Calculated properties

1. orthorhombic antiperovskite Ca3AsN, Ca-site vacancy (V_Ca), Wyckoff position 8d at (0.22, 0.02, 0.72): r2SCAN with HSE06 band edges (remark: further charges may be stable) transition level ε(-/2-) measured from the VBM 0.18 eV, transition level ε(-/2-) measured down from the CBM 1.52 eV
2. CaNiP2O7 (P-1), (001) surface, ending in half a plane of O over half a plane of O and Ca, from the bulk band edges: HSE06 VBM depth below vacuum 9.30 eV